Within PBE+D3, a sheet of InGaS2 (P-3m1) (1 layer) (remark: doubtful) is found to have an electron affinity χ of 4.67 eV.

The (11-20) surface of MgHgSeTe (P3m1) (6.7 Å film) was studied in DFT-PBEsol, where its electron affinity χ equals 4.15 eV.

the baddeleyite titania (001) surface (10.0 Å slab) was studied in WC, where its electron affinity χ equals 4.87 eV. Measurements on TiO2 (phase not stated) find an electron affinity of 3.9 eV.

A two-dimensional structure of MoS3SeW (Cm) (1 ML) was studied in DFT-r2SCAN (remark: doubtful), where its electron affinity χ equals 3.72 eV.